{"formula": "RuPt2Ni", "sg": "P4/mmm", "case": "-2.4% uniaxial strain along [110]", "xc": "PET-OMAD-S (machine-learned potential)", "lowest q = 0 optical phonon frequency ν_opt (minus sign if imaginary) [cm⁻¹]": 106.0}
{"formula": "hexagonal NaAuHg", "sg": "P-6m2", "xc": "GGA-PBE", "K0 [GPa]": 29}
{"formula": "hexagonal La3AgSiS7", "sg": "P63", "xc": "HSE", "theoretical band gap Eg [eV]": 2.95}
{"formula": "GeSi4C7", "sg": "P-6", "xc": "PET-MAD-S 1.6+D3(BJ) (machine-learned potential)", "remark": "doubtful: it relaxed to a cell whose proportions differ from the given one's by over 8%", "E_f [eV atom⁻¹]": 0.39}